DFT results

formula & symmetry & case & theory & remark & electron affinity [eV] & observed \\
\hline
GeSb$_2$SeTe$_3$ & Cm & sheet, 1 layer & rev-vdW-DF2 & doubtful & 4.69 & - \\
Sb2SeTe2 & R3m & sheet, 1 layer & LDA & doubtful & 4.75 & - \\
MoSSe & P-3m1 & sheet, 1 layer & PBE0@PBE & doubtful & 3.72 & - \\
GaSe (gallium selenide) & - & sheet & r2SCAN & - & 3.44 & - \\
wurtzite AlP & P63mc & (10-10) surface, 13.5 Å film & PBEsol & - & 3.95 & - \\
GaAlP2 & - & (11-20) film, about 8 Å thick ({110} on the underlying cubic axes), with As for the outermost P & vdW-DF & - & 4.05 & - \\
K$_2$Se$_3$ (potassium selenide) & Cmc2$_1$ & (110) surface, 17.9 Å film & HSE06@PBE & - & 3.26 & - \\
GaAl$_2$As$_3$ (gallium aluminum arsenide) & I$\bar{4}$m2 & (100) surface, 8.0 Å film & HSE06@PBE & - & 3.89 & - \\
B$_2$NP(11$\bar{2}$0) & R3m & 8.7 Å film & PBEsol & - & 4.70 & - \\
ordered Sc$_{0.5}$Al$_{0.5}$N(10$\bar{1}$0) & R$\bar{3}$m & 4.4 Å film & PBEsol & - & 3.35 & - \\
InSbTe$_3$ & R3m & sheet, 1 layer & LDA & doubtful & 4.97 & - \\
ordered AlTe$_{0.5}$Se$_{0.5}$ & R3m & sheet, 1 layer & LDA & doubtful & 3.90 & - \\
Sc$_5$InN$_6$ (scandium indium nitride) & Cmmm & (010) surface, 20.5 Å film & PBE & - & 3.57 & - \\
CsCl-type CsBr(110) & - & 12.0 Å film & PBEsol & - & 1.26 & - \\
Cd$_2$HgSTe$_2$(010) & Imm2 & 8.9 Å film & r2SCAN+rVV10 & - & 4.52 & - \\
wurtzite ZnS(10$\bar{1}$0) & - & 9.8 Å film & PBE+D3 & - & 3.55 & ZnS (phase not stated): electron affinity = 3.8 eV \\
ordered Cd$_{0.5}$Zn$_{0.5}$ClBr & Cm & sheet, 1 layer & LDA & - & 3.88 & - \\
ordered Sn$_{0.5}$Ge$_{0.5}$Se$_{1.5}$S$_{0.5}$ & - & sheet & SCAN & - & 5.66 & - \\
ordered In$_{0.5}$Al$_{0.5}$As$_{0.5}$Sb$_{0.5}$(11$\bar{2}$0) & P3m1 & 6.5 Å film & r2SCAN & - & 4.28 & - \\
HgCd$_2$S$_2$Se(11$\bar{2}$0) & P3m1 & 4.2 Å film & HSE06 & - & 3.60 & - \\
WSSe & P$\bar{3}$m1 & sheet, 2 layers & LDA & - & 3.68 & - \\
Ta$_2$O$_5$ (tantalum oxide) & Pmmn & (010) surface, 19.7 Å film & LDA & - & 4.88 & Ta2O5 (phase not stated): electron affinity = 3.3 eV \\
BaCa2Sb2 & P-3m1 & (11-20) surface, 5.1 Å film & HSE06@PBE & - & 2.13 & - \\
PdSeS & P212121 & (100) surface, 8.4 Å film & HSE06 & doubtful: the step to a band edge, which was taken from another method's bands, may not hold here & 5.25 & - \\
ordered HfS$_{1.5}$Se$_{0.5}$ & Cm & sheet, 2 layers & PBE0@PBE & - & 4.44 & - \\
SnPtS$_4$ (tin platinum sulfide) & P2/m & sheet, 3 layers & PBE & - & 4.91 & - \\
HfSnS$_4$ (hafnium tin sulfide) & Imma & (110) surface, 10.4 Å film & r2SCAN & - & 5.03 & - \\
high-temperature clinoenstatite (MgSiO$_3$) & C2/c & (001) surface, 4.9 Å film & PBEsol & - & 2.42 & - \\
BAl$_2$P$_2$As(100) & Imm2 & 9.2 Å film & r2SCAN & - & 4.56 & - \\
ordered Ga$_{0.4}$Al$_{0.6}$As & - & (100) film, about 8 Å thick ({110} on the underlying cubic axes) & vdW-DF & - & 3.91 & - \\
In$_3$AsSb$_2$(010) & Imm2 & 20.3 Å film & PBE & - & 4.49 & - \\
zinc-blende SnC(110) & F$\bar{4}$3m & 3.6 Å film, hydrogen-capped & PBE+D3 & - & 2.03 & - \\